Computed values

compound, symmetry, case, functional, work function [eV]
ThPd3, Pm-3m, (111) surface, r2SCAN, 3.8
TaTc, "Pm-3m, #221", (221) facet, r2SCAN, 4.1
tetragonal PtO, -, (110) facet, r²SCAN+rVV10, 6.2
PbNdO, "P4/nmm, #129", (102) facet, r²SCAN+rVV10, 3.4